{"formula": "Mg3B2", "sg": "P63/mmc", "xc": "r2SCAN", "atomic volume [Å3/atom]": 14.5}